LaRuP (P63/mmc) by TM (remark: doubtful: the average over energy may be far from the value at the Fermi level itself, and can even change the other way) => N(E) within ~0.2 eV of E$_{F}$ 0.919 states/eV per atom
titanium germanide TiGe (P6$_{3}$/mmc, no. 194) by vdW-DF-C09 => N(E) within ~0.2 eV of E$_{F}$ 0.528 states/eV per atom, average Fermi velocity 3.224 10⁵ m/s
intermetallic NbMoPd (P4/nmm, no. 129), biaxial ε$_{∥}$ = -2%, (001) plane by HSE06 => N(E) within ~0.2 eV of E$_{F}$ 0.468 states/eV per atom, strain energy per atom 13.79 meV per atom, avg. in-plane stress (+ = tension) -6.837 GPa
intermetallic YNi$_{3}$Al$_{2}$ (Cmmm, no. 65) by HSE06 => N(E) within ~0.2 eV of E$_{F}$ 0.540 states/eV per atom
MoVS$_{2}$Se$_{2}$ (P3m1, no. 156), pressurized to 1 GPa by rVV10 => N(E) within ~0.2 eV of E$_{F}$ 0.281 states/eV per atom, spin polarization near the Fermi level -55.15 %, highest spin moment of any atom 0.772 μ_B
scandium indium sulfide Sc$_{2}$In$_{2}$S (R-3m, no. 166), ε_[11-20] = -0.5%, uniaxial by HSE06 => N(E) within ~0.2 eV of E$_{F}$ 0.489 states/eV per atom, strain energy per atom 0.165 meV per atom, uniaxial stress (tension positive) -0.426 GPa
Sn2PbSi (I-42d), +2% uniaxial strain along [110] by AM05 => N(E) within ~0.2 eV of E$_{F}$ 0.088 states/eV per atom
zirconium silicide ZrSi$_{7}$ (Fm-3m, no. 225) by HSEsol (remark: doubtful) => N(E) within ~0.2 eV of E$_{F}$ 0.330 states/eV per atom
yttrium rhodium carbide YRhC$_{2}$ (Amm2, no. 38), ε_[010] = -2%, uniaxial by LDA => N(E) within ~0.2 eV of E$_{F}$ 0.193 states/eV per atom
intermetallic Co$_{2}$PdPt$_{5}$ (I4/mmm, no. 139), ε_[001] = +2.4%, uniaxial by PBEsol => N(E) within ~0.2 eV of E$_{F}$ 1.396 states/eV per atom, spin polarization near the Fermi level -47.56 %, highest spin moment of any atom 1.962 μ_B, uniaxial stress (tension positive) 5.223 GPa
Cs2RbWF6 (Fm-3m) by r2SCAN+D3(BJ) => N(E) within ~0.2 eV of E$_{F}$ 1.629 states/eV per atom
La2YTi (Pmmm), on the lattice of La2YSc by HSE06 => N(E) within ~0.2 eV of E$_{F}$ 0.784 states/eV per atom
SnGe$_{2}$Se$_{6}$ (C2/m, no. 12) by LDA => N(E) within ~0.2 eV of E$_{F}$ 0.415 states/eV per atom
D019 WIr$_{3}$ by r2SCAN+SOC => N(E) within ~0.2 eV of E$_{F}$ 0.519 states/eV per atom
intermetallic Co$_{2}$In$_{3}$ (P-3m1, no. 164) by LDA => N(E) within ~0.2 eV of E$_{F}$ 0.882 states/eV per atom, spin polarization near the Fermi level -32.85 %, highest spin moment of any atom 0.446 μ_B
GeSi$_{8}$C (R3m, no. 160) by HSE12s => N(E) within ~0.2 eV of E$_{F}$ 0.022 states/eV per atom
LaMo$_{2}$Si$_{2}$C (P4/mmm, no. 123) by PBEsol+SOC => N(E) within ~0.2 eV of E$_{F}$ 0.508 states/eV per atom
intermetallic TaNi$_{6}$Zn (P-6m2, no. 187) by r2SCAN => N(E) within ~0.2 eV of E$_{F}$ 0.660 states/eV per atom
intermetallic MgFeGa (I4mm, no. 107) by rMGGAC (remark: not the ground state) => N(E) within ~0.2 eV of E$_{F}$ 0.584 states/eV per atom, average Fermi velocity 3.914 10⁵ m/s, spin polarization near the Fermi level -45.54 %, highest spin moment of any atom 2.414 μ_B
Ti2NbCu (Fm-3m), on the lattice of Ti2NbPd by PBEsol => N(E) within ~0.2 eV of E$_{F}$ 0.949 states/eV per atom, average Fermi velocity 2.673 10⁵ m/s, direction-averaged ω$_{p}$ 3.729 eV, product of resistivity and electron mean free path, averaged over directions 10.56 10⁻¹⁶ Ω m²
Ge$_{4}$Si$_{3}$C (Pm, no. 6), biaxial ε$_{∥}$ = -2.4%, (100) plane by optB88-vdW => N(E) within ~0.2 eV of E$_{F}$ 0.137 states/eV per atom
intermetallic TiTa$_{3}$ (P4/nmm, no. 129) by LDA => N(E) within ~0.2 eV of E$_{F}$ 1.630 states/eV per atom
intermetallic Ca$_{4}$AuGa (P4/mmm, no. 123) by WC => N(E) within ~0.2 eV of E$_{F}$ 0.688 states/eV per atom
hafnium tantalum fluoride HfTaF$_{6}$ (Fm-3m, no. 225) by r2SCAN (remark: doubtful: a missing or small moment may come from starting with too little spin, or none) => N(E) within ~0.2 eV of E$_{F}$ 1.091 states/eV per atom